Simulation summary

- Pt2Ni2GeSi [P4mm], Pd substituting for Ni, 1 in 8: r2SCAN+rVV10 ΔE_sub 0.24 eV
- tetradymite-type Bi2Te2Se [R-3m, #166], Re on the Bi site, sublattice concentration 1/14: DFT (LDA) (remark: doubtful: it includes the strain energy of another functional's geometry) ΔE_sub 2.53 eV
- Au3Yb7 [P63mc, #186], Zr on the Yb site (site 1 of 3), sublattice concentration 1/28: DFT (r2SCAN) (remark: doubtful) ΔE_sub 1.08 eV
- Ge4SiC [I-4m2, #119], Al on the Ge site (next to 2 C and 2 Ge), sublattice concentration 1/20: DFT (LDA) ΔE_sub -0.64 eV
- Ni5Fe3 [Cmmm, #65], Ru on the Fe site (next to 4 Fe and 8 Ni), sublattice concentration 1/12: r2SCAN+rVV10 (remark: doubtful: it includes the strain energy of another functional's geometry) ΔE_sub 0.49 eV
- HgCd5MgTe7 [P1, #1], I on the Te site (site 5 of 7), sublattice concentration 1/14: DFT (LDA) (remark: doubtful: it includes the strain energy of another functional's geometry) ΔE_sub 0.39 eV
- Al3Fe4Si [P4/mmm, #123], Pb on the Al site (14-fold site), sublattice concentration 1/12: optB86b-vdW (remark: doubtful: it includes the strain energy of another functional's geometry) ΔE_sub 3.27 eV
- GaTa2C MAX phase [P63/mmc, #194], O on the C site, sublattice concentration 1/8: DFT (r2SCAN) ΔE_sub -0.36 eV
- AlGaS3 [R32, #155], Se on the S site (site 1 of 2), sublattice concentration 1/24: vdW-DF3-opt1 (remark: doubtful: it includes the strain energy of another functional's geometry) ΔE_sub 0.66 eV
- Mo4V [R-3m, #166], Nb on the vanadium site, sublattice concentration 1/7: DFT-PBEsol ΔE_sub 0.18 eV
- GaInNb4B2 [P-6m2, #187], Hg on the Ga site, sublattice concentration 1/4: DFT-PBEsol ΔE_sub 1.01 eV
- Ag2CuPSe4 [I-4], Si substituting for P, 1 in 5: r2SCAN+SOC ΔE_sub -1.05 eV
- AuSe6Br2 [P-1, #2], Te on the Br site, sublattice concentration 1/6: DFT (r2SCAN) (remark: doubtful: it includes the strain energy of another functional's geometry) ΔE_sub 0.66 eV
- Zn4Hg2S3Se3 [P3m1, #156], Bi on the Hg site (site 2 of 2), sublattice concentration 1/8: rVV10 (remark: doubtful: it includes the strain energy of another functional's geometry) ΔE_sub 0.58 eV
- CrB-type nickel monoboride, Al on the Ni site, sublattice concentration 1/12: hybrid DFT (HSE06) (remark: doubtful: it includes the strain energy of another functional's geometry) ΔE_sub 1.30 eV
- Ba2FeTaO6 (barium iron tantalate) [Fm-3m, #225], Mn on the Fe site, sublattice concentration 1/4: r2SCAN+rVV10 (remark: not the ground state) ΔE_sub -0.93 eV
- chalcopyrite zinc tin phosphide, Nb on the Sn site, sublattice concentration 1/8: revTPSS (remark: doubtful: it includes the strain energy of another functional's geometry) ΔE_sub 1.02 eV
- Ca3Sr2Ba [P4/mmm, #123], Mg on the Sr site, sublattice concentration 1/8: r2SCAN+SOC (remark: doubtful: it includes the strain energy of another functional's geometry) ΔE_sub 0.08 eV
- zinc-blende beryllium telluride, Sn on the Te site, sublattice concentration 1/27: DFT-PBEsol (remark: doubtful) ΔE_sub 3.19 eV
- ZrRuAl [P31m], Zn substituting for Al, 1 in 9: optB88-vdW (remark: doubtful: it includes the strain energy of another functional's geometry) ΔE_sub 0.74 eV
- Pt2Sn2HfS10 [P3m1, #156], Sb on the Sn site (site 1 of 2), sublattice concentration 1/6: DFT (LDA) (remark: doubtful: it includes the strain energy of another functional's geometry) ΔE_sub 0.98 eV
- AlLiP2S6, Te on the P site in a sheet, sublattice concentration 1/8: hybrid DFT (HSE06) (remark: doubtful: it includes the strain energy of another functional's geometry) ΔE_sub 3.47 eV
- BiLi2RbCl6 [R-3, #148], Si on the Bi site, sublattice concentration 1/4: r2SCAN+rVV10 (remark: doubtful: it includes the strain energy of another functional's geometry) ΔE_sub 1.49 eV
- Cu2Al3 [P-3m1], Li substituting for Al (6-fold site), 1 in 18: DFT-PBEsol (remark: doubtful) ΔE_sub -0.61 eV